DFT results

MgCdZn2Se4 (Cm), (010) surface, 6.2 Å film | HSE06 | calculated bandgap energy 2.88 eV
orthorhombic La-Y-Pt compound LaYPt2 (Amm2, #38) | r2SCAN+SOC | calculated bandgap energy 0.00 eV
orthorhombic Sc-Ni-Ga compound ScNiGa2 (Cmcm, #63) | HSE06 | calculated bandgap energy 0.00 eV
BaVAsO6 (P312) | WC | calculated bandgap energy 1.45 eV
HgZnSSe (P2221) | HSE06 | calculated bandgap energy 1.14 eV
karrooite (MgTi2O5) (Cmcm, #63) | PBEsol | calculated bandgap energy 2.79 eV [observed: band gap 3.6 eV (298 K)]
orthorhombic HfSnO4 (hafnium tin oxide) (Pnc2, #30) | HSE06 | calculated bandgap energy 4.88 eV
rhombohedral Hg2Zn3Se3Te2(11-20) surface (R3m, #160), 4.2-Å-thick slab | HSE06 | calculated bandgap energy 2.58 eV
orthorhombic Hf2TiMoN2 (hafnium titanium molybdenum nitride) (Amm2, #38) | HSE06 | calculated bandgap energy 0.00 eV
super-Cmcm InSb(110) surface, 8.7-Å-thick slab | PBEsol | calculated bandgap energy 0.00 eV [observed: bulk InSb (ZnS type, F-43m): band gap 0.17 eV (298 K)]
Ti-Ru-Al compound Ti3Ru4Al, (100) surface slab, t_film ≈ 9 Å, surface ∥ parent {110}_cubic, outermost Al → Ag | r2SCAN | calculated bandgap energy 0.00 eV
cubic YGaF6 (yttrium gallium fluoride) (Fm-3m, #225), (001)-oriented surface, 16.2-Å-thick slab | HSE06 | calculated bandgap energy 7.32 eV